Simulation summary

[r2SCAN] Ca2Mg3Pd2 in C2/m, no. 12: plasma frequency = 4.88 eV, rms Fermi velocity = 6.48 ×10⁵ m/s, resistivity times mean free path = 14.3 ×10⁻¹⁶ Ω m², lowest plasma frequency = 4.38 eV, highest plasma frequency = 5.17 eV, resistivity times mean free path along best axis = 12.8 ×10⁻¹⁶ Ω m²
[r2SCAN] SrMoON2 in Pmc21: electron density of states mass = 1.3 m_e, effective density of conduction states at 300 K = 3.5e+19 per cm³, distance to the next conduction band = 0.74 eV, hole mass = 1.3 m_e, hole density of states mass = 3.4 m_e, effective density of valence states at 300 K = 1.6e+20 per cm³
[r2SCAN] K3Sc3HfS8 in R-3m, no. 166: electron mass (in the ab plane) = 0.65 m_e, electron mass (along c) = 1.5 m_e
[r²SCAN+U] Tl2UCl6 in P21/c: magnetisation = 0.078 T